Simulation summary

* an extra In atom in amorphous Ru72B28, relaxed from the largest voids, mean over sites: r²SCAN (remark: not checked against measurements; a learned potential made the glass; other atoms move most in some hops) solution energy at the saddle point of the lowest-barrier hop, relative to bulk In 3.60 eV